{"formula": "La2Au3Sn", "sg": "Pmm2", "xc": "r2SCAN", "resistivity–mean free path product along the worst axis [×10⁻¹⁶ Ω m²]": 36.3}
{"formula": "Y2SiSe", "sg": "C2/c", "xc": "r2SCAN", "resistivity–mean free path product along the worst axis [×10⁻¹⁶ Ω m²]": 87.4}
{"formula": "Ni2PtCu", "sg": "I4/mmm, tetragonal", "xc": "r2SCAN", "resistivity–mean free path product along the worst axis [×10⁻¹⁶ Ω m²]": 10.5, "spin polarisation of the current [%]": 46}
{"formula": "Hf2ZrZn", "sg": "P4mm", "xc": "r2SCAN", "resistivity–mean free path product along the worst axis [×10⁻¹⁶ Ω m²]": 22.6}
{"formula": "Ta3WMo8", "sg": "P1, triclinic", "xc": "r2SCAN", "resistivity–mean free path product along the worst axis [×10⁻¹⁶ Ω m²]": 11.8}
{"formula": "MnFe2SnC", "sg": "C2/m, monoclinic", "xc": "r2SCAN", "resistivity–mean free path product along the worst axis [×10⁻¹⁶ Ω m²]": 45.1}
{"formula": "La2Mg15Al2", "sg": "R-3m, rhombohedral", "xc": "r2SCAN", "resistivity–mean free path product along the worst axis [×10⁻¹⁶ Ω m²]": 34.7}
{"formula": "La3Al2O7", "sg": "I4/mmm, tetragonal", "xc": "r2SCAN", "resistivity–mean free path product along the worst axis [×10⁻¹⁶ Ω m²]": 300}
{"formula": "LaGaSn", "sg": "Cc", "xc": "r2SCAN", "resistivity–mean free path product along the worst axis [×10⁻¹⁶ Ω m²]": 249}
{"formula": "YSc2MgZn4", "sg": "R-3m, rhombohedral", "xc": "r2SCAN", "resistivity–mean free path product along the worst axis [×10⁻¹⁶ Ω m²]": 17.2}
{"formula": "Sr2Ni8P", "sg": "Amm2, orthorhombic", "xc": "r2SCAN", "resistivity–mean free path product along the worst axis [×10⁻¹⁶ Ω m²]": 32.0, "spin polarisation of the current [%]": 19}
{"formula": "YSc2SnB", "sg": "P4/mmm, tetragonal", "xc": "r2SCAN", "resistivity–mean free path product along the worst axis [×10⁻¹⁶ Ω m²]": 87.8}
{"formula": "BaAg2ScSe4", "sg": "I222, orthorhombic", "xc": "r2SCAN+rVV10", "resistivity–mean free path product along the worst axis [×10⁻¹⁶ Ω m²]": 61.8}
{"formula": "NbW2Ir3", "sg": "P4/mmm", "xc": "r2SCAN", "resistivity–mean free path product along the worst axis [×10⁻¹⁶ Ω m²]": 13.7}
{"formula": "Ni2Pd4Pt3", "sg": "C2/m, monoclinic", "xc": "r2SCAN", "resistivity–mean free path product along the worst axis [×10⁻¹⁶ Ω m²]": 13.4, "spin polarisation of the current [%]": 12}
{"formula": "Sn2SbSe3", "sg": "Immm, orthorhombic", "xc": "r2SCAN+rVV10", "resistivity–mean free path product along the worst axis [×10⁻¹⁶ Ω m²]": 40.3}
{"formula": "Ag5Sb4", "sg": "I4/mmm, tetragonal", "xc": "r2SCAN", "resistivity–mean free path product along the worst axis [×10⁻¹⁶ Ω m²]": 17.9}
{"formula": "HfZrTiNi3PdAs4", "sg": "Pm, monoclinic", "xc": "r2SCAN", "resistivity–mean free path product along the worst axis [×10⁻¹⁶ Ω m²]": 160}
{"formula": "CaLaAu2", "sg": "Amm2, orthorhombic", "xc": "r2SCAN", "resistivity–mean free path product along the worst axis [×10⁻¹⁶ Ω m²]": 30.7}
{"formula": "CrIrPt2", "sg": "P4/mmm", "xc": "r2SCAN", "resistivity–mean free path product along the worst axis [×10⁻¹⁶ Ω m²]": 6.62, "spin polarisation of the current [%]": 30}
{"formula": "ZrCuSi", "sg": "I4/mmm, tetragonal", "xc": "r2SCAN", "resistivity–mean free path product along the worst axis [×10⁻¹⁶ Ω m²]": 18.6}
{"formula": "CaTa2Rh3", "sg": "P4/mmm", "xc": "r2SCAN", "resistivity–mean free path product along the worst axis [×10⁻¹⁶ Ω m²]": 53.1}
{"formula": "Ni8Zn2Sn", "sg": "C2/m, monoclinic", "xc": "r2SCAN", "resistivity–mean free path product along the worst axis [×10⁻¹⁶ Ω m²]": 13.1, "spin polarisation of the current [%]": 66}
{"formula": "AgZn4Al5", "sg": "C2/m, monoclinic", "xc": "r2SCAN", "resistivity–mean free path product along the worst axis [×10⁻¹⁶ Ω m²]": 8.20}